DFT results

1. CaSrTi2O6 (calcium strontium titanium oxide) in P4mm, No. 99: DFT-PBE volume per atom 12.2 Å³ per atom
2. LuMnPb4 intermetallic in P2/m, No. 10: DFT-PBE volume per atom 27.5 Å³ per atom
3. Ti2CN in Pmm2, No. 25, +2.4% equibiaxial strain in (100): GFN1-xTB (tight binding) volume per atom 10.6 Å³ per atom
4. MgZn3O4 in Amm2, -2.4% biaxial strain in the (010) plane: PBE+D3(BJ) volume per atom 12.3 Å³ per atom